When the manganese hafnium oxide MnHfO3 (space group No. 161) is calculated with PBEsol+U (remark: without LO-TO splitting), the top zone-centre optical mode is 748 cm-1. When CdMn3O4 (space group Pm-3m) (start: r²SCAN) is calculated with DFT (r2SCAN), the Eg (r2SCAN starting point of G0W0) is 0.93 eV. Experiment gives MnTe (P63/mmc) a smallest direct gap of 1.3 eV (NiAs type, approximate). When NiAs-type manganese telluride is calculated with HSE06, the theoretical minimum direct band gap is 2.17 eV. When the lead bismuth oxide PbBi2O6 (space group No. 162) is calculated with LDA, the net spin moment is 0.00 μ_B/atom. When Hf2GeO6 (space group No. 2) is calculated with PBE, the D_calc is 8.54 g/cm³, the signed distance to the hull of all other phases (positive above) is 30 meV per atom and the atomization energy per atom is 6.74 eV/atom. When Be3Eu3AsP2 (space group No. 189) is calculated with r2SCAN+rVV10, the bulk modulus is 76 GPa. We ran r2SCAN on the potassium rhodium telluride KRhTe2 (space group No. 164) and found that its V/N is 28.2 Å^3/atom. We ran r2SCAN on the Sr-Mg-Pd compound Sr2MgPd2 (space group No. 71) and found that its D_calc is 5.34 g/cm³, its signed distance to the hull of all other phases (positive above) is 3 meV per atom, its atomization energy per atom is 3.27 eV/atom and its N(EF) is 0.44 per eV per atom. We ran derived from G0W0 with the Bethe-Salpeter equation (from r2SCAN) on vanadyl phosphate (VO(PO4)) (space group No. 5) and found that its theoretical abs(Eg,opt − 3.9 eV) is 1.26 eV. We ran r2SCAN+rVV10 on the rubidium bismuth oxide RbBiO2 (space group No. 166) and found that its theoretical bandgap is 1.06 eV. When the cesium potassium gold antimonide CsK2Au3Sb2 (space group No. 166) is calculated with r2SCAN+rVV10, the D_calc is 6.98 g/cm³, the signed distance to the hull of all other phases (positive above) is -18 meV per atom and the atomization energy per atom is 3.00 eV/atom. When LaIrBH (space group P4/nmm) is calculated with r2SCAN, the ΔEf is -0.76 eV/atom. We ran r2SCAN on the Y-Ir-Ga compound Y4IrGa12 (space group No. 229) and found that its V/N is 18.4 Å^3/atom. When the palladium hafnium sulfide PdHfS3 (space group No. 12) is calculated with r2SCAN, the ΔEf is -1.12 eV/atom. We ran r2SCAN on the Ni-Zn-Sn compound Ni6ZnSn (space group No. 225) and found that its V/N is 11.9 Å^3/atom. When iron oxyfluoride (FeOF) (space group No. 31) is calculated with HSE06, the theoretical bandgap is 3.91 eV.